Calculated properties

Calculations on La2ZrS5 in Pbam, no. 55 with r²SCAN yield a weight loss as sulfur in the first decomposition step of 6.1 %.
With r2SCAN+rVV10, we obtain for NaLa3SnS3 in Pm-3m, no. 221 a weight loss as sulfur in the first decomposition step of 4.9 %.
Calculations on Cs2NaVS4 in Fddd, no. 70 with r2SCAN+rVV10 yield a weight loss as sulfur in the first decomposition step of 2.7 %.